Task: estimate the DFT-r2SCAN result for AlAgNiCo in Pmm2, no. 25.
Answer: heat of formation 0.0 eV per atom

Task: estimate the DFT (LDA) result for La₂Ba₂O₂S₃ in C2/m, no. 12.
Answer: calculated band gap 2.0 eV

Task: estimate the r2SCAN+D3(BJ) result for Ag₃K₃Sb₂ in R3̄m, no. 166.
Answer: V/N 30 A^3/atom

Task: estimate the DFT (LDA) result for Sn6S3SeTe2 in C2/m (remark: doubtful: it includes the strain energy of another functional's geometry).
Answer: heat of formation -0.5 eV per atom

Task: estimate the DFT-PBEsol result for magnesium sesquicarbide (Mg₂C₃) in Pnnm, no. 58.
Answer: lowest ω_opt(Γ) (< 0 if imaginary) 99.12 cm^-1, orientationally averaged electronic relative permittivity εr,∞ 5.637 and zero-frequency electronic refractive index (directional average) 2.374

Q: What does DFT-PBEsol give for Ru₃ZrSc₂Si₃ in Amm2, no. 38?
A: The electronic density of states near the Fermi level (within about 0.2 eV) is 0.362 states/eV per atom, the modulus of rigidity (Hill average) is 100.8 GPa, the E_VRH is 255.2 GPa, the ν (Hill average) is 0.266, the polycrystalline longitudinal sound velocity is 6.781 km/s and the shear sound speed (polycrystalline) is 3.827 km/s.

Q: What does DFT-HSE06 give for lonsdaleite germanium?
A: The calculated band gap is 0.4 eV.

Task: estimate the rSCAN result for L12 TiCo3 in Pm-3m (remark: doubtful).
Answer: electronic density of states near the Fermi level (within about 0.2 eV) 0.851 states/eV per atom, mean magnitude of the group velocity on the Fermi surface 2.793 10⁵ m/s, spin polarisation of the electronic states near the Fermi level -91.85 % and largest atomic spin magnetic moment 1.249 μ_B

Q: What does PET-OMAD-S (machine-learned potential) give for AuPd2Zn in I4/mmm?
A: The heat of formation is -0.4 eV per atom.

Q: What does SCAN+rVV10 give for GaAl2Sb3 in P3m1 (at 6 GPa)?
A: The V/N is 27 A^3/atom.

Task: estimate the HSE12s result for MoIr5 in Cmmm (at 4 GPa).
Answer: calculated band gap 0.0 eV

Task: estimate the MACE-MPA-0 (machine-learned potential) result for AuYSSe in Cmm2, no. 35 (remark: without LO-TO splitting).
Answer: maximum zone-center phonon frequency (no LO-TO splitting) 284 cm^-1

Q: What does DFT-r2SCAN give for In₂AuPtTi₂ in P6̄m2, no. 187?
A: The calculated band gap is 0.0 eV.

Q: What does MS-B86bl give for RhAuZr in I4mm, no. 107?
A: The V/N is 17 A^3/atom.

Q: What does MACE-MPA-0+D3(BJ) (machine-learned potential) give for ordered In₀.₃₇₅Ga₀.₆₂₅Se₀.₆₂₅S₀.₃₇₅ in P3m1, no. 156?
A: The V/N is 26 A^3/atom.

Task: estimate the RPA@r2SCAN result for Li₃PdIr₂ in Cmmm, no. 65.
Answer: heat of formation 0.0 eV per atom

Q: What does SevenNet-l3i5 (machine-learned potential) give for CuIr3 in Cmmm?
A: The V/N is 14 A^3/atom.

Task: estimate the rVV10 result for Mo2SSe2Te in R3m (remark: without LO-TO splitting).
Answer: maximum zone-center phonon frequency (no LO-TO splitting) 401 cm^-1

Task: estimate the PET-MAD-S 1.6 (machine-learned potential) result for Cd₆SSeTe₄ in P3m1, no. 156.
Answer: lowest ω_opt(Γ) (< 0 if imaginary) 10.99 cm^-1, mean κ_lat (T = 300 K) 2.734 W/mK, κ_lat ⊥ c at 300 K 2.809 W/mK, c-axis lattice thermal conductivity at 300 K 2.583 W/mK and direction-averaged lattice contribution to the thermal conductivity at 300 K with every element isotopically pure 2.763 W/mK

Q: What does PBEsol+D3(BJ) give for B₃P₂Sb in Imm2, no. 44 (+3.6% axial strain in the [100] direction)?
A: The calculated lowest direct bandgap is 0.744 eV.

Q: What does SG4 give for NiB₄ in R3̄m, no. 166 ((0001) plane strained biaxially by -1%)?
A: The V/N is 7 A^3/atom.

Task: estimate the WC result for ZnPbSe₂ in I4̄2d, no. 122.
Answer: calculated band gap 0.7 eV

Task: estimate the DFT-PBEsol result for MoVTi₂C₄ in P2/m, no. 10.
Answer: V/N 10 A^3/atom

Q: What does DFT-PBEsol give for GaCdAsS in R3m, no. 160 ((0001) plane strained biaxially by -2%)?
A: The V/N is 23 A^3/atom.

Q: What does DFT-HSE06 give for ordered Mg₀.₂₅Zn₀.₇₅S₀.₅Te₀.₅ in R3m, no. 160?
A: The calculated lowest direct bandgap is 1.421 eV.

Task: estimate the rev-vdW-DF2 result for Co₄NiTi in F4̄3m, no. 216.
Answer: net magnetization 0.9 Bohr magnetons per atom

Q: What does DFT-HSE06 give for RuNbSi in P6̄m2, no. 187 (cell parameters taken from NbRuGe)?
A: The electronic density of states near the Fermi level (within about 0.2 eV) is 0.384 states/eV per atom and the mean magnitude of the group velocity on the Fermi surface is 7.010 10⁵ m/s.

Task: estimate the DFT-r2SCAN result for ordered Si₀.₅Ge₀.₅ in P2₁, no. 4 (-2% axial strain in the [100] direction).
Answer: V/N 19 A^3/atom

Task: estimate the DFT-HSE06 result for TiZrSi in I4/mmm, no. 139 (+2.4% (001) biaxial strain, out-of-plane dimension fixed) (remark: without LO-TO splitting).
Answer: maximum zone-center phonon frequency (no LO-TO splitting) 325 cm^-1

Q: What does r2SCAN+D3(BJ) give for iodine trifluoride (IF₃) in Cmc2₁, no. 36 (remark: doubtful)?
A: The lowest ω_opt(Γ) (< 0 if imaginary) is 47.41 cm^-1.

Q: What does HISS give for Sn₃Ge₈Si in P3m1, no. 156?
A: The V/N is 25 A^3/atom.

Task: estimate the DFT-PBEsol result for MoTa₂B₄ in Immm, no. 71.
Answer: Debye temperature from elastic constants 641.7 K